First-principles data

r²SCAN gives interstitial Ta in cubic La2O3 [Ia-3] a distance from the Ta atom to its nearest neighbour, O (charge -1) of 2.37 Å.
HSE06 gives Ta on Nb's site in B-Nb2O5 [C2/c] a distance from the Ta atom to its nearest neighbour, O (charge 0) of 1.81 Å and a displacement of the Ta atom from the lattice site (charge 0) of 0.03 Å.